Computed values

compound  space group  system  method  result
trigonal Cr1 Se1 Te1  P3m1  -  HSE06  magnetization M 0.86 Bohr magnetons per atom
Hf2N2Se  Immm  on the lattice of Hf2N2S  TASK  computed VBM–CBM gap 2.82 eV